1. Cu4In (I4/m): SG4 volume 13.2 Å³/atom
2. SrPdAuSi₂ (No. 119), -2.4% uniaxial strain along [110]: DFT-r2SCAN lowest optical phonon at the zone centre (negative if imaginary) 56.78 cm⁻¹
3. Sr₂HfAlO₆ (No. 225): DFT-r2SCAN volume 12.3 Å³/atom
4. Ca₂AuSb (No. 139): DFT-PBEsol volume 25.3 Å³/atom